| Compound | Space group | Theory | Remark | Result |
|---|---|---|---|---|
| orthorhombic As3 Cs1 Mg3 Zn1 | Pmm2, no. 25 | r2SCAN+rVV10 | - | quadrupole coupling size (Zn) 22.3 MHz; highest NQR line (Zn) 6.64 MHz |
| monoclinic C<sub>26</sub>H<sub>38</sub>N<sub>6</sub>Ni | C2/m, no. 12 | HSE | - | theoretical band gap 5.2 eV |
| Ti4AuIn3 | P4/mmm | r²SCAN | metallic, and in good metals electrons carry most of the heat | electronic thermal conductivity by Wiedemann Franz at 300 K 24 W/(m K); bulk over shear modulus 1.71; longitudinal sound speed 4.85 km/s; transverse sound speed 2.78 km/s; mean sound speed 3.09 km/s; Debye temperature 348 K; minimum lattice thermal conductivity 0.83 W/(m K) |
| orthorhombic Cs6 F4 S1 | Cmcm, no. 63 | r2SCAN+rVV10 | - | hole mass (along a) 1.4 m_e |
| TaRhPtCu | I-4m2 | r²SCAN | - | states at the Fermi level per eV per atom of its element (Ta 5d) 0.56; states at the Fermi level per eV per atom of its element (Rh 4d) 0.33; states at the Fermi level per eV per atom of its element (Pt 5d) 0.18; states at the Fermi level per eV per atom of its element (Cu 3d) 0.12 |
| tetragonal Pd4 Sc5 Zn1 | P4/mmm, no. 123 | r²SCAN | - | plasma frequency 5.42 eV; rms Fermi velocity 5.47 ×10⁵ m/s; resistivity times mean free path 9.52 ×10⁻¹⁶ Ω m²; lowest plasma frequency 4.77 eV; highest plasma frequency 5.72 eV; resistivity times mean free path along best axis 8.85 ×10⁻¹⁶ Ω m² |
| monoclinic Ba2 La1 O6 W1 | P2<sub>1</sub>/c, no. 14 | r2SCAN+U | - | hole mass (normal to the ab plane) 2.6 m_e; hole mass (along b) 4.2 m_e; hole mass (along a) 13 m_e |
| LiV2O5 | Pnma | r2SCAN+U shifted to the HSE06 gap | - | theoretical onset above band gap 0.00 eV; onset of direct absorption at 10 per μm 2.23 eV; direct absorption at 589 nm 0.00 per μm; efficiency of an ideal solar cell 0.5 μm thick by direct absorption 15.5 % |
| rhombohedral Ca3 Cu2 In7 | R-3m, no. 166 | r²SCAN | - | plasma frequency 5.14 eV; rms Fermi velocity 7.99 ×10⁵ m/s; resistivity times mean free path 15.8 ×10⁻¹⁶ Ω m²; lowest plasma frequency 4.00 eV; highest plasma frequency 5.62 eV; resistivity times mean free path along best axis 13.7 ×10⁻¹⁶ Ω m² |
| SrPtAl | Pbcm | r²SCAN | - | bulk modulus 68 GPa |
| orthorhombic Cu1 Ge1 Te3 Y1 | Pnma, no. 62 | r2SCAN+rVV10 | - | energy of formation -0.6 eV/atom |
| FeNpTiO6 | P42nm | r2SCAN+U | - | sizes of spin moments (with spin-orbit coupling, Fe) 3.53 μB; sizes of spin moments (with spin-orbit coupling, Np) 1.07 μB |